| Crystal | Functional | Remark | Jump rate per path along the easiest diffusion direction at 25 °C [s⁻¹] | Jump rate per path along the easiest diffusion direction at 100 °C [s⁻¹] | Jump rate per path along the easiest diffusion direction at 250 °C [s⁻¹] | Jump rate per path along the easiest diffusion direction at 400 °C [s⁻¹] |
|---|---|---|---|---|---|---|
| single Zn adatom on one-layer MoTe2 | transition-state theory on PBEsol with r²SCAN+rVV10's prefactor | the same calculation in r2SCAN+rVV10 missed its lab check on barriers; only a scale, as the barrier is under 3 kT | 6.5e+10 | 1.1e+11 | 2.1e+11 | 2.9e+11 |
| Al adatom on Al(111), ε_biax = +3% | transition-state theory on PBEsol with r²SCAN+rVV10's prefactor | not checked against measurements; only a scale, as the barrier is under 3 kT | 6.3e+11 | 9.1e+11 | 1.4e+12 | 1.8e+12 |